Sb4Se3Te3 [Cm], sheet, 1 layer by r2SCAN+rVV10 (remark: doubtful) -> ionisation energy 5.29 eV
(112̄0) Mg₂Cd₂S₃Te surface [R3m], 8.4 Å slab by HSE06 hybrid DFT -> ionisation energy 6.23 eV
(112̄0) Cs₄ZnAs₂ surface [R3̄m], 15.4 Å slab by DFT (PBEsol) -> ionisation energy 2.45 eV
(1 0 0) calcium wolframate surface [I4₁/amd], 7.4 Å slab by DFT (PBEsol) -> ionisation energy 7.59 eV
(0 0 1) SrCuInS₃ surface [P2₁/m], 8.1 Å slab by TASK -> ionisation energy 4.68 eV
silicon monophosphide, germanium replacing silicon (GeSi) in a sheet, 1-in-32 replacement by HSE06 hybrid DFT -> ionisation energy 6.43 eV
Li2TeF6 [P-31m], (11-20) surface, 10.1 Å film by DFT (PBEsol) -> ionisation energy 7.24 eV
Ba2SrS3, (100) film, about 11 Å thick ({110} on the underlying cubic axes), with Pb for the outermost Ba by HISS -> ionisation energy 5.32 eV
LaPtI [P-3m1], sheet, 1 layer by vdW-DF-cx -> ionisation energy 4.99 eV
(1 0 0) Pb₃CdS₄ surface [Imm2], 8.1 Å slab by optB88-vdW -> ionisation energy 4.92 eV
AsSeCl [C2/m], two-dimensional crystal, layer count 1 by rVV10 -> ionisation energy 6.20 eV
(112̄0) BaSrNCl surface [R3m], 3.9 Å slab by r2SCAN+D4+SOC -> ionisation energy 2.46 eV
(0 1 0) Cs₂NH₅ surface [Cm], 10.9 Å slab by TASK -> ionisation energy 3.00 eV
yttrium tribromide, neutral bromine antisite on the yttrium site (BrY) in a sheet, 32-atom supercell by HSE06 hybrid DFT -> ionisation energy 7.51 eV
(1 0 0) Li₂RaSnSe₄ surface [I4̄2m], 10.7 Å slab by TASK -> ionisation energy 6.21 eV
(112̄0) Mg₂PbS₃ surface [P3̄m1], 9.5 Å slab by r2SCAN+D3(BJ) -> ionisation energy 4.66 eV